{"formula": "AlPtO₄", "sg": "I4₁md, #109", "xc": "DFT-r2SCAN", "net moment [μB/atom]": 0.17}
{"formula": "GeSb₃Te₆", "sg": "P2₁/m, #11", "xc": "r²SCAN+rVV10", "mean Bader basin volume (Ge) [Å³]": 22.6, "mean Bader basin volume (Sb) [Å³]": 25.6, "mean Bader basin volume (Te) [Å³]": 38.0}
{"formula": "La3ZnIn", "sg": "Cmcm", "xc": "DFT-r2SCAN", "remark": "metallic, and in good metals electrons carry most of the heat", "bulk over shear modulus": 1.98, "longitudinal sound speed [km/s]": 3.19, "transverse sound speed [km/s]": 1.75, "mean sound speed [km/s]": 1.95, "Debye temperature [K]": 185, "minimum lattice thermal conductivity [W/(m K)]": 0.38}
{"formula": "Hg₂Cs₂Te₂S", "sg": "C2/m, #12", "xc": "r²SCAN+rVV10", "theoretical least direct gap [eV]": 1.13, "theoretical band gap with spin-orbit coupling [eV]": 0.66}
{"formula": "Ca2Co2Rh2IrB4", "sg": "Fmmm", "xc": "DFT-r2SCAN", "states at the Fermi level per eV per atom of its element (Ca 3d)": 0.18, "states at the Fermi level per eV per atom of its element (Co 3d)": 0.76, "states at the Fermi level per eV per atom of its element (Rh 4d)": 0.27, "states at the Fermi level per eV per atom of its element (Ir 5d)": 0.22, "states at the Fermi level per eV per atom of its element (B 2p)": 0.35}
{"formula": "RhNb₅Ta₄", "sg": "P4/mmm, #123", "xc": "DFT-r2SCAN", "states at the Fermi level per eV per atom of its element (Ta 5d)": 0.96, "states at the Fermi level per eV per atom of its element (Nb 4d)": 1.00, "states at the Fermi level per eV per atom of its element (Rh 4d)": 0.51}
{"formula": "PtZn2Ga", "sg": "P63/mmc", "xc": "DFT-r2SCAN", "theoretical band gap with spin-orbit coupling [eV]": 0.00}
{"formula": "Ni₁₂La₂P₅", "sg": "P2₁/m, #11", "xc": "DFT-r2SCAN", "energy of formation [eV/atom]": -0.71}
{"formula": "CeRa₂S₄", "sg": "Pbam, #55", "xc": "r²SCAN+rVV10", "electron density of states mass [m_e]": 37, "effective density of conduction states at 300 K [per cm³]": 5.7e+21, "distance to the next conduction band [eV]": 0.00, "hole mass [m_e]": 3.1, "hole density of states mass [m_e]": 3.8, "effective density of valence states at 300 K [per cm³]": 1.9e+20}
{"formula": "KCsGeSe₃", "sg": "C2/m, #12", "xc": "r²SCAN+rVV10 shifted to the HSE06 gap", "refractive index at long wavelengths": 2.10, "electronic permittivity": 4.40, "refractive index at 589 nm": 2.21, "birefringence at long wavelengths": 0.127, "birefringence at 589 nm": 0.147, "onset of direct absorption at 1 per μm [eV]": 2.71}
{"formula": "HgTbCsSe₃", "sg": "Cmcm, #63", "xc": "r²SCAN+rVV10", "field gradient Vzz (Cs) [×10²¹ V/m²]": 5.54, "field gradient's asymmetry (Cs)": 0.02, "quadrupole coupling size (Cs) [MHz]": 0.459, "highest NQR line (Cs) [MHz]": 0.098}
{"formula": "ordered Hf₀.₅Zr₀.₅Se₃", "sg": "Pm, #6", "xc": "r²SCAN+rVV10", "hole density of states mass [m_e]": 1.7, "effective density of valence states at 300 K [per cm³]": 5.4e+19, "distance to the next valence band [eV]": 0.00}
{"formula": "MnCa₃Br₈", "sg": "R3̄m, #166", "xc": "DFT-HSE06", "sizes of the largest moments within atomic spheres (Mn) [μB]": 4.59}
{"formula": "Rb₂BiMoO₈P", "sg": "Ibca, #73", "xc": "DFT-r2SCAN", "gap slope with pressure [meV/GPa]": -30.2, "theoretical gap slope with log volume [eV]": 1.50, "hydrostatic bulk modulus [GPa]": 49.5}
{"formula": "GaZnFe₂", "sg": "P4/mmm, #123", "xc": "DFT-r2SCAN", "volume [Å³/atom]": 12.8}
{"formula": "RhCo₂YB₂", "sg": "Cmmm, #65", "xc": "DFT-r2SCAN", "plasma frequency [eV]": 3.12, "rms Fermi velocity [×10⁵ m/s]": 4.11, "resistivity times mean free path [×10⁻¹⁶ Ω m²]": 22.7, "lowest plasma frequency [eV]": 2.18, "highest plasma frequency [eV]": 4.34, "resistivity times mean free path along best axis [×10⁻¹⁶ Ω m²]": 12.5}